First-principles data

r²SCAN predicts that B on Ga's site next to interstitial Be in wurtzite GaN [P63mc] (charge +2, Cs symmetry, local vibrational mode: the 10th highest of 13, in a phonon gap) has a polar angle θ of the displacement relative to c (defect Be) of 87 degrees.